At the vdW-DF-C09 level, Bi substituting for Ni in NiB2SiO6 (R-3) (1 in 7) shows a net spin magnetisation per cell of 11 μB and a maximum local spin moment of 1.520 μB.